We ran PET-OMat-S (machine-learned potential) on rhombohedral Pt2NiCuAl2 intermetallic (R3m, No. 160) (sheared by +4.5% between the [1-100] and [11-20] axes) and found that its lowest zone-center optical phonon frequency (negative if imaginary) is 57.09 cm^-1. We ran HSE06 on rhombohedral Ti2GaN (titanium gallium nitride) (R-3m, No. 166) (sheared by +2.25% between the [1-100] and [0001] axes) (remark: without LO-TO splitting) and found that its highest optical phonon frequency at Γ is 620 cm^-1. We ran LAK on tetragonal CaAg2Ge2 (calcium silver germanide) (I4/mmm, No. 139) and found that its ΔH_f is -0.2 eV atom⁻¹. When tetragonal Co4Pt5 intermetallic (I4/mmm, No. 139) is calculated with r²SCAN, the total magnetic moment per atom is 1.1 μ_B/atom. When CuAuCdGeS3Te (P1) is calculated with HSE06, the theoretical energy band gap is 1.1 eV. We ran r2SCAN0+SOC on monoclinic ordered Sn0.5Ge0.5S (Pm, No. 6) and found that its theoretical minimum direct energy gap is 1.794 eV. We ran MACE-MPA-0 (machine-learned potential) on hexagonal Y2Cu2Te (yttrium copper telluride) (P-6m2, No. 187) and found that its cell volume per atom is 24 Å3/atom. Experimentally, unstrained YNbO4 (C2/c) has an optical gap of 4.4 eV (luminescence excitation spectrum). When tetragonal YNbO4 (I41/a) (+0.75% uniaxial strain along [001]) is calculated with HSE06, the theoretical energy band gap is 5.5 eV. We ran r²SCAN on hexagonal Zr3NbC2N2 (P-6m2, No. 187) and found that its resistivity ρ at 300 K is 55 micro-ohm cm. When trigonal barium disilicide (P-3m1, No. 164) (under biaxial strain of -1.5% in the (11-20) plane) is calculated with r2SCAN+SOC (remark: doubtful), the mean Fermi speed is 5.701 10⁵ m/s. When trigonal PtNiCuAl3 intermetallic (P3m1, No. 156) is calculated with WC, the density of states N(E) averaged over approximately E_F ± 0.2 eV is 0.251 states/eV per atom. When Mg2Ge2PBi3 (C2) is calculated with MS2 (remark: doubtful: it includes the strain energy of another functional's geometry), the ΔH_f is 0.0 eV atom⁻¹. When orthorhombic W5Cu intermetallic (Cmmm, No. 65) is calculated with r²SCAN, the ΔH_f is 0.3 eV atom⁻¹. We ran r²SCAN on Cd2SnS2Te (P3m1) (remark: without LO-TO splitting) and found that its highest optical phonon frequency at Γ is 269 cm^-1. When orthorhombic In2GaBSbP3 (Pmm2, No. 25) is calculated with r2SCAN-L, the direction-averaged hole mass m_h (harmonic mean) is 0.182 m0. We ran PET-OMAD-S (machine-learned potential) on monoclinic Sc3HfTa2P6 (scandium hafnium tantalum phosphide) (C2/m, No. 12) and found that its ΔH_f is -1.2 eV atom⁻¹.